Computed values

NbW2ReSe8 (P3m1), +4.5% shear strain between [11-20] and [1-100]; LDA; D(E) averaged from about 0.4 eV below to about 0.4 eV above E_F 0.393 states/eV per atom; maximum site-projected spin moment 0.001 Bohr magnetons
rhombohedral Li₄O₈Rh₃Ta (R3̄m); vdW-DF2; D(E) averaged from about 0.4 eV below to about 0.4 eV above E_F 0.254 states/eV per atom; spin polarization around the Fermi energy 79.72 %; maximum site-projected spin moment 0.520 Bohr magnetons
monoclinic Hf₃NbSe₈ (C2/m); LDA (remark: doubtful); D(E) averaged from about 0.4 eV below to about 0.4 eV above E_F 0.321 states/eV per atom
monoclinic Ge₃Si₅WZr₃ (P2); PBE; D(E) averaged from about 0.4 eV below to about 0.4 eV above E_F 0.295 states/eV per atom
delta3-molybdenum mononitride, biaxially strained by +1% in the (0001) plane, cell otherwise fixed; PBE; D(E) averaged from about 0.4 eV below to about 0.4 eV above E_F 0.409 states/eV per atom; strain energy 4.248 meV per atom; average in-plane stress (σ_xx + σ_yy)/2 (tensile > 0) 6.694 GPa
monoclinic N₇Ti₆Zr (C2/m), +1.6% biaxial strain parallel to (001); vdW-DF-cx; D(E) averaged from about 0.4 eV below to about 0.4 eV above E_F 0.433 states/eV per atom
SnGe10Si (Pm), +2.25% shear strain between [001] and [010]; PBE; D(E) averaged from about 0.4 eV below to about 0.4 eV above E_F 0.053 states/eV per atom
TiRuO4 (Pmn21); PBE (remark: doubtful); D(E) averaged from about 0.4 eV below to about 0.4 eV above E_F 0.428 states/eV per atom; spin polarization around the Fermi energy -12.43 %
Ti3Mo3Cu7 (R3m); PBEsol; D(E) averaged from about 0.4 eV below to about 0.4 eV above E_F 1.031 states/eV per atom
monoclinic Co₆HfSi₆Zr₂ (C2/m); PBE; D(E) averaged from about 0.4 eV below to about 0.4 eV above E_F 0.588 states/eV per atom
monoclinic GeSb₄Si₂ (P2₁/m); LAK; D(E) averaged from about 0.4 eV below to about 0.4 eV above E_F 0.303 states/eV per atom
HgTe5 (Pmna); r2SCAN (remark: doubtful); D(E) averaged from about 0.4 eV below to about 0.4 eV above E_F 0.434 states/eV per atom
Ba3Mo2O7 (I4/mmm), -1% biaxial strain in the (110) plane; PBEsol; D(E) averaged from about 0.4 eV below to about 0.4 eV above E_F 0.361 states/eV per atom; strain energy 2.533 meV per atom; average in-plane stress (σ_xx + σ_yy)/2 (tensile > 0) -2.744 GPa
monoclinic CSi₁₁ (Pm); GFN1-xTB (tight binding); D(E) averaged from about 0.4 eV below to about 0.4 eV above E_F 0.101 states/eV per atom
tetragonal FeMn₆Ni₇ (P4/mmm); PW91; D(E) averaged from about 0.4 eV below to about 0.4 eV above E_F 0.781 states/eV per atom; spin polarization around the Fermi energy -54.43 %; maximum site-projected spin moment 3.686 Bohr magnetons
orthorhombic Cu₂Nb₃S₆Te (Amm2); LDA; D(E) averaged from about 0.4 eV below to about 0.4 eV above E_F 0.418 states/eV per atom
Al3B5As8 (Pm); r2SCAN; D(E) averaged from about 0.4 eV below to about 0.4 eV above E_F 0.188 states/eV per atom
tetragonal Ge₃Ta₅ (I4/mcm), +1% [110] uniaxial strain; PBEsol; D(E) averaged from about 0.4 eV below to about 0.4 eV above E_F 0.385 states/eV per atom
Mo3ReS8 (P-6m2); vdW-DF; D(E) averaged from about 0.4 eV below to about 0.4 eV above E_F 0.260 states/eV per atom
Sr3HfMn2O9 (P4mm); r2SCAN+rVV10; D(E) averaged from about 0.4 eV below to about 0.4 eV above E_F 0.279 states/eV per atom; maximum site-projected spin moment 2.775 Bohr magnetons
monoclinic CN₅Ti₆ (C2/m), +2.25% biaxial strain parallel to (100); r2SCAN; D(E) averaged from about 0.4 eV below to about 0.4 eV above E_F 0.362 states/eV per atom; strain energy 17.11 meV per atom; average in-plane stress (σ_xx + σ_yy)/2 (tensile > 0) 12.58 GPa
tetragonal H₄MnNi (P4/mmm); optB86b-vdW; D(E) averaged from about 0.4 eV below to about 0.4 eV above E_F 0.353 states/eV per atom
trigonal Ge₆PbSi₅ (P3m1), +2% [0001] uniaxial strain; SCAN; D(E) averaged from about 0.4 eV below to about 0.4 eV above E_F 0.130 states/eV per atom
monoclinic Ge₃Si₅Sn₄ (Cm), +2% biaxial strain parallel to (010); revPBE; D(E) averaged from about 0.4 eV below to about 0.4 eV above E_F 0.074 states/eV per atom; strain energy 7.715 meV per atom; average in-plane stress (σ_xx + σ_yy)/2 (tensile > 0) 1.996 GPa
monoclinic CrOPdSe (Pm); PBEsol; D(E) averaged from about 0.4 eV below to about 0.4 eV above E_F 0.609 states/eV per atom; maximum site-projected spin moment 1.877 Bohr magnetons
rhombohedral La₃Pt₂ (R3̄); SCAN; D(E) averaged from about 0.4 eV below to about 0.4 eV above E_F 0.898 states/eV per atom
orthorhombic C₂GeSi₃ (Cmc2₁), pressure: 16 GPa; PBEsol (remark: doubtful); D(E) averaged from about 0.4 eV below to about 0.4 eV above E_F 0.212 states/eV per atom
orthorhombic GaNi₂Zn (Pmm2), [001] axis strained by +1.5%, remaining dimensions unchanged; PBE; D(E) averaged from about 0.4 eV below to about 0.4 eV above E_F 0.523 states/eV per atom; strain energy 1.082 meV per atom; uniaxial stress σ (positive in tension) 2.311 GPa
Cu3Au-type Pt₃Sc; AM05; D(E) averaged from about 0.4 eV below to about 0.4 eV above E_F 0.611 states/eV per atom
orthorhombic Co₄Fe₃Pd₅ (Pmmm); optB86b-vdW; D(E) averaged from about 0.4 eV below to about 0.4 eV above E_F 0.928 states/eV per atom; spin polarization around the Fermi energy -64.62 %; maximum site-projected spin moment 3.036 Bohr magnetons
NbSSe (P-6m2); PBE+D3(BJ) (remark: doubtful); D(E) averaged from about 0.4 eV below to about 0.4 eV above E_F 0.692 states/eV per atom
GeSe (P63/mmc); rev-vdW-DF2; D(E) averaged from about 0.4 eV below to about 0.4 eV above E_F 0.151 states/eV per atom; energy relative to the rock-salt phase 71.10 meV per atom